DFT results

We ran r2SCAN+rVV10 on orthorhombic Na₅BiSe₄ (Immm) and found that its conduction-band density-of-states effective mass is 0.97 mₑ, its 300 K effective density of conduction-band states NC is 2.4e+19 cm⁻³, its E_CB2 − E_CB1 is 1.06 eV, its valence-band hole effective mass is 0.92 mₑ, its mh* (DOS) is 3.5 mₑ and its effective density of states in the valence band at 300 K is 1.6e+20 cm⁻³.